Calculated properties

intermetallic Fe<sub>5</sub>Ga(110) slab in C2/m, film thickness 10.4 Å
functional: r2SCAN meta-GGA
work function: 3.8 eV

cubic pyrochlore Ca<sub>2</sub>Nb<sub>2</sub>O<sub>7</sub>, Ba<sub>Nb</sub>, 1/8 substitution
functional: DFT-LDA
remark: doubtful: it includes the strain energy of another functional's geometry
ΔE<sub>sub</sub>: 7.7 eV

vanadium tungsten silicide VW<sub>2</sub>Si<sub>6</sub> in C222, (001) face, film thickness 6.4 Å
functional: HISS
calculated bandgap energy: 0.0 eV

intermetallic Nb<sub>5</sub>Ni(010) slab in Cmmm, film thickness 13.2 Å
functional: PET-OMat-S (machine-learned potential)
E<sub>surf</sub>: 2.3 J m-2